Calculated properties

- W(110) deposited on N-terminated MoN(11−20): r²SCAN+rVV10 ideal work of separation 3.75 J/m², metal–substrate work of adhesion Wa (not exceeding 2σ_metal) 3.75 J/m², equilibrium wetting angle θeq 92 degrees, interfacial distance 1.21 Å
- P2/c GdTaO4(001) on Pbca HfO2(010): r²SCAN+rVV10 ideal work of separation 2.98 J/m², minimum interfacial distance 2.02 Å, potential step due to the interface dipole -0.07 eV
- P42/mnm IrO2(101)/P4/mmm CoPt(101) interface: r²SCAN+rVV10 ideal work of separation 3.13 J/m², minimum interfacial distance 1.84 Å, work function of IrO2 minus that of CoPt 0.22 eV
- Sn(100) on TiSi(210) (FeB structure): r²SCAN+rVV10 ideal work of separation 1.50 J/m², metal–substrate work of adhesion Wa (not exceeding 2σ_metal) 1.19 J/m², equilibrium wetting angle θeq 0 degrees, interfacial distance 2.18 Å
- double-layer NiTeSe: r²SCAN+rVV10 (remark: this method failed a lab check: work of separation) W_sep 0.638 J/m²
- CoAl(110) deposited on LaAlO3(11−20): r²SCAN+rVV10 (remark: this method failed a lab check: a work of adhesion's change between two substrates) ideal work of separation 1.41 J/m², metal–substrate work of adhesion Wa (not exceeding 2σ_metal) 1.41 J/m², equilibrium wetting angle θeq 118 degrees
- Im-3m Nb(110)/Fm-3m Co(111) interface: r²SCAN+rVV10 ideal work of separation 4.78 J/m², minimum interfacial distance 2.45 Å, work function of Nb minus that of Co -0.61 eV
- P42/mnm TaO2(100)/I4/mcm CuAl2(110) interface: r²SCAN+rVV10 ideal work of separation 1.60 J/m², minimum interfacial distance 1.84 Å, work function of TaO2 minus that of CuAl2 0.65 eV